{"compound": "Ag5Br4Cl2", "space_group": "C2/m", "method": "r2SCAN+rVV10", "reflectance dip wavelength [nm]": 710, "R at the reflectance dip [%]": 7}
{"compound": "CaPt2InSi", "space_group": "P4/nmm", "method": "DFT-r2SCAN", "reflectance dip wavelength [nm]": 700, "R at the reflectance dip [%]": 62}
{"compound": "Y3Rh2AuZn3", "space_group": "P-62m", "method": "DFT-r2SCAN", "reflectance dip wavelength [nm]": 530, "R at the reflectance dip [%]": 51}
{"compound": "IrPtZn4Si2", "space_group": "P-6m2", "method": "DFT-r2SCAN", "reflectance dip wavelength [nm]": 600, "R at the reflectance dip [%]": 43}
{"compound": "Sc2NiPtC", "space_group": "P4/mmm", "method": "DFT-r2SCAN", "reflectance dip wavelength [nm]": 610, "R at the reflectance dip [%]": 48}
{"compound": "SrHfSb2", "space_group": "R-3m", "method": "r2SCAN+rVV10", "reflectance dip wavelength [nm]": 490, "R at the reflectance dip [%]": 30}
{"compound": "Y2Sc2Sn2N", "space_group": "I4/mmm", "method": "DFT-r2SCAN", "reflectance dip wavelength [nm]": 420, "R at the reflectance dip [%]": 35}
{"compound": "BaPdGaSn", "space_group": "R3m", "method": "DFT-r2SCAN", "reflectance dip wavelength [nm]": 510, "R at the reflectance dip [%]": 35}
{"compound": "Ba6Au5P", "space_group": "Immm", "method": "DFT-r2SCAN", "reflectance dip wavelength [nm]": 410, "R at the reflectance dip [%]": 21}
{"compound": "Th5Sb4As", "space_group": "R-3m", "method": "r2SCAN+rVV10", "reflectance dip wavelength [nm]": 690, "R at the reflectance dip [%]": 23}
{"compound": "Hf3Zr3GaBi2", "space_group": "P-62m", "method": "DFT-r2SCAN", "reflectance dip wavelength [nm]": 470, "R at the reflectance dip [%]": 39}
{"compound": "CrZnAl2", "space_group": "I-4m2", "method": "DFT-r2SCAN", "reflectance dip wavelength [nm]": 690, "R at the reflectance dip [%]": 44}
{"compound": "La3AuC", "space_group": "P2_1/m", "method": "DFT-r2SCAN", "reflectance dip wavelength [nm]": 610, "R at the reflectance dip [%]": 46}
{"compound": "PtAlGe", "space_group": "F-43m", "method": "DFT-r2SCAN", "reflectance dip wavelength [nm]": 440, "R at the reflectance dip [%]": 36}
{"compound": "Ti2PdN", "space_group": "P63/mmc", "method": "DFT-r2SCAN", "reflectance dip wavelength [nm]": 510, "R at the reflectance dip [%]": 45}
{"compound": "Cu5AuZn4", "space_group": "P4/mmm", "method": "DFT-r2SCAN", "reflectance dip wavelength [nm]": 430, "R at the reflectance dip [%]": 42}